CsIr2O6 (space group Fd-3m) was studied in PBE, where its total magnetic moment per atom equals 0.1 μB per atom.
AgInSnSe4 (space group I-4) was studied in HSE06+D3, where its total magnetic moment per atom equals 0.0 μB per atom.
CsYb2I4Cl (space group I4/mcm) was studied in r2SCAN+rVV10, where its total magnetic moment per atom equals 0.0 μB per atom.
KNbCl6 (space group I-4) was studied in r2SCAN+rVV10, where its total magnetic moment per atom equals 0.0 μB per atom.
HgTlSi5As3 (space group P3m1) was studied in r2SCAN+rVV10, where its total magnetic moment per atom equals 0.0 μB per atom.
Li2SrAs (space group P4/nmm) was studied in r2SCAN+rVV10, where its total magnetic moment per atom equals 0.0 μB per atom.
CuNiRh2Te2 (space group P-4m2) was studied in r2SCAN, where its total magnetic moment per atom equals 0.0 μB per atom.
Within PBE, LuHfIr2Ge (space group Imm2) is found to have a total magnetic moment per atom of 0.0 μB per atom.
LiMn3O2(BO3) (space group Pm) was studied in r2SCAN+U, where its total magnetic moment per atom equals 0.0 μB per atom.
CuNi2Sb2O6(OH)4 (space group P21/c) was studied in r2SCAN, where its total magnetic moment per atom equals 0.0 μB per atom.
Within PBE, NdCr2B6 (space group Immm) (remark: 4f moments left out) is found to have a total magnetic moment per atom of 0.0 μB per atom.
Dy2CoMnO6 (space group P21/m) was studied in r2SCAN (remark: 4f moments left out), where its total magnetic moment per atom equals 0.0 μB per atom.
Ti3Ni4 (space group P-6m2) was studied in r2SCAN, where its total magnetic moment per atom equals 0.1 μB per atom.
Within r2SCAN+U, CrWF6 (space group P312) is found to have a total magnetic moment per atom of 0.0 μB per atom.
HfMn2Si2 (space group Pbcm) was studied in r2SCAN, where its total magnetic moment per atom equals 0.0 μB per atom.
MnFeF4 (space group I41md) was studied in r2SCAN+U, where its total magnetic moment per atom equals 0.0 μB per atom.
CrFeB8 (space group P21/c) was studied in PBE, where its total magnetic moment per atom equals 0.0 μB per atom.
InNbS2 (space group P-6m2) was studied in r2SCAN, where its total magnetic moment per atom equals 0.0 μB per atom.
LuCrO4 (space group I41/amd) was studied in PBE, where its total magnetic moment per atom equals 0.2 μB per atom.
Be2NH (space group R-3m) was studied in r2SCAN, where its total magnetic moment per atom equals 0.0 μB per atom.
Within r2SCAN+rVV10, Ba2PBr (space group Fd-3m) is found to have a total magnetic moment per atom of 0.0 μB per atom.
CoGeO3 (space group C2/c) was studied in r2SCAN+rVV10, where its total magnetic moment per atom equals 0.0 μB per atom.
Within r2SCAN+U, LiCo3O4 (space group P-3m1) is found to have a total magnetic moment per atom of 0.0 μB per atom.
Au3ScCl6 (space group C2/m) was studied in r2SCAN+rVV10, where its total magnetic moment per atom equals 0.0 μB per atom.
ScMnBe (space group Imma) was studied in r2SCAN, where its total magnetic moment per atom equals 0.0 μB per atom.
Within r2SCAN+rVV10, Cr2VS4 (space group C2/m) is found to have a total magnetic moment per atom of 0.0 μB per atom.
Within r2SCAN, Na2RuVO6 (space group Fm-3m) is found to have a total magnetic moment per atom of 0.0 μB per atom.
Ca4Fe4O11 (space group P1) was studied in r2SCAN, where its total magnetic moment per atom equals 0.4 μB per atom.
sodium copper trifluoride (space group Pnma) was studied in r2SCAN, where its total magnetic moment per atom equals 0.0 μB per atom.
Cs2RuH5 (space group C2/m) was studied in r2SCAN, where its total magnetic moment per atom equals 0.0 μB per atom.
Within r2SCAN, Sn2SiS4 (space group Fd-3m) is found to have a total magnetic moment per atom of 0.0 μB per atom.
Within r2SCAN, LuIr2Be2 (space group I4/mmm) is found to have a total magnetic moment per atom of 0.0 μB per atom.